Calculated properties

crystal	theory	remark	conduction offset (film less substrate) [eV]	observed
AlAs(100) [F-43m]/ZnSe(100) [F-43m] interface, coincidence cell 2	r²SCAN+rVV10 with dielectric-dependent hybrid r²SCAN band edges	this method missed its lab check	-0.27	-
BeTe(110) [F-43m]/AlAs(110) [F-43m] interface	hybrid DFT (HSE06)	this method missed its lab check	0.69	-
InP(100) [F-43m]/InAs(100) [F-43m] interface, coincidence cell 4	r²SCAN+rVV10	this method missed its lab check	0.71	the interface of InP with InAs: conduction band offset 0.5 eV (InP's edge is the higher)
CuAlSe2(110) [I-42d]/ZnSe(110) [F-43m] interface	r²SCAN+rVV10	this method missed its lab check	0.46	-
F-43m AlAs(110) on F-43m GaAs(110)	r²SCAN+rVV10 with dielectric-dependent hybrid r²SCAN band edges	this method missed its lab check	0.21	the interface of GaAs with AlAs: conduction band offset 0.29 eV (AlAs's edge is the higher, 300 K)
F-43m BeTe(110) on F-43m GaP(110)	r²SCAN+rVV10 with HSE06 band edges	this method missed its lab check	0.51	-
F-43m CdSe(110) on F-43m AlSb(110)	hybrid DFT (HSE06)	this method missed its lab check	-1.40	-
CdTe(110) [F-43m]/InSb(110) [F-43m] interface	r²SCAN+rVV10	this method missed its lab check	0.39	-
ZnTe(110) [F-43m]/CuGaTe2(110) [I-42d] interface	r²SCAN+rVV10 with HSE06 band edges	this method missed its lab check	0.43	-
CdSe(100) [F-43m]/InP(100) [F-43m] interface, coincidence cell 2	r²SCAN+rVV10	this method missed its lab check	-0.24	-
CuGaTe2(110) [I-42d]/GaSb(110) [F-43m] interface	r²SCAN+rVV10	this method missed its lab check	0.21	-
BP(110) [F-43m]/SiC(110) [F-43m] interface	r²SCAN+rVV10 with dielectric-dependent hybrid r²SCAN band edges	this method missed its lab check	1.09	-
CuGaTe2(110) [I-42d]/CuAlTe2(110) [I-42d] interface	hybrid DFT (HSE06)	this method missed its lab check	-0.66	-
ZnTe(110) [F-43m]/InAs(110) [F-43m] interface	hybrid DFT (HSE06)	this method missed its lab check	1.64	-
P63mc GaN(11-20) on Fd-3m C(100)	hybrid DFT (HSE06)	this method missed its lab check	-3.64	C on GaN: Schottky barrier for electrons 1.24 eV (graphene contact)
F-43m AlAs(110) on F-43m InP(110)	r²SCAN+rVV10	this method missed its lab check	0.42	-
F-43m CdSe(110) on F-43m ZnTe(110)	r²SCAN+rVV10 with HSE06 band edges	this method missed its lab check	-1.46	the interface of ZnTe with CdSe: conduction band offset 1.35 eV (ZnTe's edge is the higher, film)
InAs(110) [F-43m]/CdS(110) [F-43m] interface	hybrid DFT (HSE06)	this method missed its lab check	-0.42	-
BeTe(110) [F-43m]/Ge(110) [Fd-3m] interface	hybrid DFT (HSE06)	this method missed its lab check	0.73	-
GaAs(110) [F-43m]/CuGaSe2(110) [I-42d] interface	r²SCAN+rVV10 with HSE06 band edges	this method missed its lab check	0.29	-
InAs(110) [F-43m]/CuInSe2(110) [I-42d] interface	r²SCAN+rVV10 with HSE06 band edges	this method missed its lab check	-0.14	-
I-42d CuGaSe2(110) on F-43m AlP(110)	hybrid DFT (HSE06)	this method missed its lab check	-0.27	-
AlSb(110) [F-43m]/ZnTe(110) [F-43m] interface	r²SCAN+rVV10 with HSE06 band edges	this method missed its lab check	-0.01	-
Fm-3m MgO(100) on F-43m GaAs(100), fit 2	r²SCAN+rVV10 with HSE06 band edges	this method missed its lab check	2.29	the interface of MgO with GaAs: conduction band offset 2.2 eV (in size, (001) face, MgO on GaAs(001), photoemission)
I-42d CuInS2(110) on F-43m AlAs(110)	hybrid DFT (HSE06)	this method missed its lab check	-0.92	-
Fm-3m MgO(100) on Fd-3m Ge(100)	r²SCAN+rVV10	this method missed its lab check	4.53	the interface of Ge with MgO: conduction band offset 3.48 eV (MgO's edge is the higher, from measured valence offset and band gaps 7.83 and 0.67 eV, XPS core-level)
CuGaTe2(110) [I-42d]/CuInTe2(110) [I-42d] interface	r²SCAN+rVV10 with HSE06 band edges	this method missed its lab check	0.42	-
AlSb(100) [F-43m]/GaSb(100) [F-43m] interface, coincidence cell 2	r²SCAN+rVV10 with HSE06 band edges	this method missed its lab check	0.44	the interface of GaSb with AlSb: conduction band offset 0.51 eV (in size, (100) face, AlSb on GaSb(100), photoemission)
CdSe(100) [F-43m]/CdS(100) [F-43m] interface, coincidence cell 2	hybrid DFT (HSE06)	this method missed its lab check	-0.14	-
InAs(100) [F-43m]/PtAs2(100) [Pa-3] interface	r²SCAN+rVV10 with HSE06 band edges	-	-0.50	-
GaAs(110) [F-43m]/Si(110) [Fd-3m] interface	hybrid DFT (HSE06)	this method missed its lab check	0.31	the interface of Si with GaAs: conduction band offset 0.19 eV (GaAs's edge is the higher, (110) face, amorphous Si on GaAs(110), photoemission)
F-43m BP(110) on R-3m TlBiTe2(10-14)	r²SCAN+rVV10 with HSE06 band edges	-	2.15	-